First-principles data

Compound & Space group & Functional & Remark & Relative energy vs. I-42m ordering [meV atom⁻¹] \\
\hline
orthorhombic CuNa2SbS4 & Amm2 & BEEF-vdW & doubtful: it includes the strain energy of another functional's geometry & 112.1 \\
BeCu2PbSe4 & C2 & PBEsol+D3(BJ) & doubtful: it includes the strain energy of another functional's geometry & 4.826 \\
monoclinic Li2MgSiS4 & C2 & PET-OMat-S (machine-learned potential) & - & -8.795 \\
orthorhombic Sn3PdP4 & Amm2 & vdW-DF2 & doubtful: it includes the strain energy of another functional's geometry & 22.59 \\
orthorhombic GaCu2AuTe4 & Amm2 & HSE06 hybrid DFT & doubtful: it includes the strain energy of another functional's geometry & -15.94 \\
MgIn2SnAs4 & Aem2 & HSE06 hybrid DFT & - & 10.07 \\
monoclinic SnHgCu2S4 & C2 & PET-OMat-S (machine-learned potential) & - & 4.151 \\
Rb2ZnGeSe4 & P4/nbm & BEEF-vdW & - & 8.930 \\
tetragonal AgLi2NaI4 & I-4 & r2SCAN+D3(BJ)-ATM & - & -1.578 \\